Computed values

1. non-crystalline Ge17Se83: r2SCAN+D3 (remark: a learned potential made the glass) formation energy -0.0604 eV/atom